Calculated properties

crystal, system, functional, remark, energy change on adsorption of the intact molecule (negative if bound) [eV]
"amorphous Si₃N₄, surface groups: 4.3 NH₂/nm² + 4.3 NH/nm²", "dichlorobis(cyclopentadienyl)hafnium adsorbed on a full inhibitor layer of acetic acid (bound by AcOH + NH2* → C2H3O2* + NH3; 4.3 per nm²), less one molecule per cell,, simulation cell cross-section 1.16 nm²", optB88-vdW//r2SCAN+rVV10, not checked against measurements; one patch of a glass that a learned potential made; the slab has a lower form, -1.25
a-SiO₂ with a surface OH coverage of 4.1 per nm², "tricarbonyl(trimethylenemethane)ruthenium adsorbed on a full inhibitor layer of butanoic acid (bound by nPrCOOH + OH* → C4H7O2* + H2O; 3.4 per nm²), simulation cell cross-section 1.45 nm²", ωB97M-V//r2SCAN+rVV10, not checked against measurements; one patch of a glass that a learned potential made; the slab has a lower form, -0.75